Simulation summary

Crystal & Space group & System & Method & Result \\
\hline
BaBi2F12 & P-1, No. 2 & point defect O_F (site 4 of 6), substituted fraction x = 1/24 & SevenNet-0+D3(BJ) (machine-learned potential) & substitution energy 2.91 eV \\
TiPtNi3Al5 & P1, No. 1 & - & BEEF-vdW & density of states within about 0.4 eV of the Fermi energy 0.487 states/eV per atom \\
CdGa4Sb4Se & Cm, No. 8 & point defect Bi_Se, substituted fraction x = 1/4 & HSE06 & calculated largest energy gap near the Fermi level 0.575 eV; calculated E_gap (HOMO-LUMO) 0.000 eV \\
Ba2Ca2Ag4TeS3F4 & I4mm, No. 107 & - & HSE06 & mixing energy relative to BaCaAg2Te2F2 and BaCaAg2S2F2 in the P4mm structure 26.42 meV atom⁻¹ \\